1. Pb4C3Ge (P-4m2), neutral C-site vacancy (VC) (site 1 of 2), 32-atom cell: DFT-PBEsol mean density of states in a window of roughly ±0.4 eV centred on EF 0.261 states/eV per atom
2. SnP, (100)-oriented film, about 12 Å thick, with Ge for the outermost Sn: rev-vdW-DF2 (remark: doubtful) mean density of states in a window of roughly ±0.2 eV centred on EF 0.301 states/eV per atom
3. HfZr2TiO8 (I-4), neutral Hf-on-Zr antisite (4-fold site), 24-atom cell: DFT-PBEsol mean outward relaxation of the nearest neighbours around the defect -0.014 Å, max. displacement of host atoms 0.016 Å
4. Al4B4N7As (Pm), C incorporated on the N sublattice (CN) (site 2 of 7), 3.57% C: r2SCAN+rVV10 (remark: doubtful: the k-mesh, or the interpolation on it, may be too coarse) mean density of states in a window of roughly ±0.4 eV centred on EF 0.015 states/eV per atom
5. ZrNb3C4 (R-3m), P substituting for C (next to 3 Nb and 3 Zr), 6.25% P: rev-vdW-DF2 mean density of states in a window of roughly ±0.4 eV centred on EF 0.316 states/eV per atom
6. CrMnAs2, (010)-oriented film, about 12 Å thick (on the ordered crystal's own axes), with Mo for the outermost Cr: DFT-r2SCAN (remark: doubtful) electron work function 3.7 eV
7. 2H-VS2: PBE+D3(BJ) ΔEf -1.0 eV atom⁻¹
8. IrRh2 (P-3m1), under -1.6% of biaxial strain in the (0001) plane ({111} on the underlying cubic axes): DFT-PBE unit-cell parameter a 2.675 Å, lattice parameter c 6.717 Å